Calculated properties

- InHgCsF<sub>6</sub> [No. 47]: r²SCAN+rVV10 magnetization M 0.00 μB per atom
- Ca<sub>2</sub>SiB<sub>7</sub> [No. 26]: r2SCAN shear modulus of elasticity 102 GPa, modulus of elasticity in tension 245 GPa
- CuRuK<sub>2</sub>As<sub>2</sub> [No. 115]: r2SCAN ΔE<sub>f</sub> -0.29 eV atom⁻¹
- Sr3MgNb2O9 [P-3m1]: r2SCAN Debye sound velocity 4.57 km s⁻¹, longitudinal sound velocity along the fastest direction 7.23 km s⁻¹, speed of the slowest acoustic mode in its slowest direction 4.02 km s⁻¹, polycrystalline acoustic impedance 37.9 MRayl, amorphous limit of the lattice thermal conductivity at 300 K from the Cahill model 1.25 W/(m·K)
- ZnLaI [No. 164]: r²SCAN+rVV10 calculated density 5.68 g/cm^3, E<sub>compound</sub> − E<sub>competing</sub> phases 7 meV per atom, cohesive energy of the solid 3.47 eV atom⁻¹, electronic density of states at the Fermi level N(E<sub>F</sub>) 0.66 per eV per atom
- Al<sub>5</sub>FeGd<sub>3</sub> [No. 164]: r2SCAN ΔE<sub>f</sub> -0.46 eV atom⁻¹
- SrMgGeSe4 [Ama2]: PBE ΔE<sub>f</sub> -1.08 eV atom⁻¹
- CsFeO2 [P212121]: r²SCAN+U magnetization M 0.00 μB per atom
- Fe2VGa [Fm-3m], no spin: r2SCAN bulk modulus 247 GPa
- SrLi<sub>2</sub>Te<sub>2</sub> [No. 164]: PBE calculated bandgap energy 2.43 eV
- Na<sub>2</sub>Cs<sub>2</sub>TeSe [No. 99]: r2SCAN magnetization M 0.00 μB per atom
- VTiO<sub>3</sub>N [No. 12]: r2SCAN cell volume per atom 11.7 Å³/atom
- Cu3Sb [Fm-3m]: r2SCAN ΔE<sub>f</sub> 0.21 eV atom⁻¹; vs expt.: Cu3Sb (phase not stated): formation enthalpy = -2.5 kcal/mol (298 K)
- WFeBaRaO<sub>6</sub> [No. 119]: r2SCAN cell volume per atom 13.8 Å³/atom
- MoTl<sub>2</sub>Cl<sub>5</sub> [No. 140]: r²SCAN+U+rVV10 max. atomic moment 2.11 μ_B, volume magnetization μ<sub>0M</sub> 0.00 T
- Li4SbO5 [P-1]: PBE calculated density 3.96 g/cm^3, E<sub>compound</sub> − E<sub>competing</sub> phases 79 meV per atom, cohesive energy of the solid 4.15 eV atom⁻¹, electronic density of states at the Fermi level N(E<sub>F</sub>) 0.41 per eV per atom